- dried a-SiO2 with strained, exposed Si atoms and 1.4 free OH groups per nm², C atom (in C2F3O2; bonded to 2 O and C) of reacted CF3COOH (split into C2F3O2 (on Si) and H (on O)), coverage 0.69 per nm²: r2SCAN+rVV10 (remark: one small patch, and a learned potential made the glass; the surface is metastable, as it has a lower form; other products may be lower) shortest C–O bond 1.20 Å, maximum bond distance r_max(C–O) 1.33 Å, C–C bond length 1.54 Å, z coordinate relative to the highest non-hydrogen atom of the slab without adsorbate 1.0 Å
- scandium trialuminide in Pm-3m, unsupported Ø 0.78 nm nanowire with [111] axial orientation, made, 20 atoms per repeat, as Al15Sc5, 300 K, current along the wire: RPBE on rescaled r2SCAN geometries (remark: not checked against measurements; run without spin, though it may be magnetic) ballistic conductance Gb 1.51 G₀, ballistic conductance per unit cross-sectional area 0.236 ×10¹⁵ S/m², ballistic conductance per unit area relative to bulk 0.442, relative conductivity σ/σ_bulk (constant-τ approximation, same τ for both) 0.0997
- gaseous ZnC10H23NO in the saturated vapor over solid Zn2(C8H18NO)2(Et)2 (C8H18NO has SMILES CC(CC(C)(C)[O-])N(C)C), molecular crystal, space group P-1, 1 formula unit per primitive cell: r2SCAN-D4//rev-vdW-DF2 (remark: the same calculation in rev-vdW-DF2 missed its lab check on differences between like compounds; melting and decomposition are ignored; this method overstates metal-organics' vapor pressures, on average over tenfold) mole fraction at the temperature giving a vapor pressure of 1 Torr 8.8e-05
- Br2 on clean Ge(100)-p(2×2) with buckled dimers, coverage 0.78 per nm², intact: r2SCAN+rVV10 (remark: the gap nearly closes, so it's sensitive to the cell and method; at best metastable, as a reacted form is lower in r2SCAN+rVV10) Q_Bader(adsorbate), net -0.59 e, change in vacuum level on adsorption 1.88 eV
- TiCl4 on the fully C–H terminated 4H-SiC(000-1) surface, coverage 1.02 per nm², intact: r2SCAN+rVV10 (remark: the gap nearly closes, so it's sensitive to the cell and method) energy cost of deforming the surface to its adsorbed geometry 0.00 eV, deformation energy of the adsorbate 0.00 eV, interaction term of the adsorption energy, with adsorbate and surface in their deformed geometries -0.39 eV, nonlocal dispersion contribution to the adsorption energy -0.29 eV, change in vibrational zero-point energy (ZPE) due to adsorption 0.00 eV, highest harmonic ν̃ of the adsorbate 500 cm-1
- MoO(C2H5)F3 on the (110) surface of molybdenum: rev-vdW-DF2 (remark: some starts fell apart, so it may be short-lived) adsorbate net charge from Bader charge analysis -1.83 e, change in work function due to adsorption of one adsorbate per 1.12 nm² 0.02 eV, highest unscaled harmonic adsorbate frequency ω_max 2995 cm-1
- elemental silicon-I, substitutional Sb dopant: r2SCAN with HSE06 band edges + a hydrogenic model with r2SCAN's band mass (remark: this method missed its lab check) donor level (+1/0) above Ev 1.11 eV, donor level (+1/0) below Ec 0.03 eV; vs measured: Si (Fd-3m): defect level above the valence band 1.07 eV (for Sb, donor), defect level below the conduction band 39 meV (for Sb, donor ground state)
- free-standing (110) film of 3 cation layers cut from zinc blende (F-43m) ZnO, indexed on a 4.5 × 4.5 × 4.5 Å cell, bare: r2SCAN+rVV10 (remark: not checked against measurements) surface energy (mean of both faces) 1.37 J/m2, E − E_bulk(wurtzite, P63mc) 848.2 meV per cation, energy of the crystal that it was cut from relative to the bulk wurtzite (P63mc) phase 17.1 meV per cation, unsigned vacuum potential jump ΔV_vac between opposite faces 0.00 eV
- monoclinic HfO2 in P21/c, N on O's site next to Si on Hf's site, charge +2, spin 1/2, on the O site with 3 Hf at a mean 2.08 Å, about C1 symmetry, nucleus: O with 3 Hf at 2.04 to 2.13 Å, 2.66 Å from the atom with the most spin: r2SCAN on HSE06 geometries ¹⁷O NQCC 0.90 MHz, N↑ − N↓ in the atom's Voronoi cell 0.011 electrons
- gas-phase reaction SF6 → SF5 + F: a collision-limit estimate on ωB97M(2)//PBE0-D3(BJ) (remark: not checked against measurements) upper-bound log10 k(p→∞) at 200 °C, with k in s⁻¹ -28.0, upper-bound log10 k(p→∞) at 300 °C, with k in s⁻¹ -19.8, upper-bound log10 k(p→∞) at 400 °C, with k in s⁻¹ -14.0
- the gas-phase dissociative electron attachment e⁻ + Mo(NtBu)(NMe2) → Mo(NtBu) + NMe2⁻: B2GP-PLYP-D3(BJ)//ωB97X-D3(BJ) (remark: not checked against measurements; a ground state's spin is unsure; spin-contaminated) Eth (thermochemical, 0 K) 3.21 eV
- the reaction CHCHCH* → CHCHC* + H* on N/Ti-terminated TiN(100): optB88-vdW//rev-vdW-DF2 (remark: the same calculation in rev-vdW-DF2 missed its lab check) transition-state energy relative to the adsorbed reactant 1.38 eV